First-principles data

slab of Si0.5Ge0.5(100)-(2×1) with each dimer atom capped by a single H and HCl subsequently added at an areal density of 3.3 nm⁻², recoil ejection of SiHCl from the surface, one run with SiHCl recoiling as a unit at an initial 5.953 eV along the outward normal, bound to the surface by 2 Si–Ge bonds, its Si starting 3.49 Å below the uppermost atom, 1.22 nm² supercell at 0 K by r2SCAN molecular dynamics → force pulling the SiHCl back (at 13.74 fs) 3.30 eV/Å, force pulling the SiHCl back (at 26.93 fs) 3.98 eV/Å, force pulling the SiHCl back (at 46.73 fs) 3.49 eV/Å, force pulling the SiHCl back (at 86.33 fs) 0.22 eV/Å, force pulling the SiHCl back (at 144.73 fs) -0.23 eV/Å, force pulling the SiHCl back (at 197.07 fs) -0.08 eV/Å